Computed values

r²SCAN+rVV10 with HSE06 band edges gives the cubic MgSe(100)/orthorhombic Y3TaO7(010) interface a valence band lineup (film measured from the substrate) of 1.24 eV and a conduction band lineup (film measured from the substrate) of -1.29 eV. r²SCAN+rVV10 with HSE06 band edges gives cubic ThP(100)/cubic GaSb(110) (remark: this method failed a lab check: a barrier's change between two metals on one substrate) a φ_Bn of 0.506 eV and a φ_Bp of 0.109 eV.